We ran dielectric-dependent range-separated hybrid r2SCAN on Ti_ad on free-standing 1L 2H-WS2 at ε_biax = −2% and found that its favoured charge state q for EF in the middle of the gap is 1 e, its most positive stable charge state is 2 e and its most negative thermodynamically stable charge is -1 e.
When Te on S's site beside a vacancy of S in the same plane in free-standing monolayer 2H-MoS2 is calculated with dielectric-dependent range-separated hybrid r2SCAN (remark: a charge is only barely stable), the favoured charge state q for EF in the middle of the gap is 0.00 e, the most positive stable charge state is 1 e and the most negative thermodynamically stable charge is -1 e.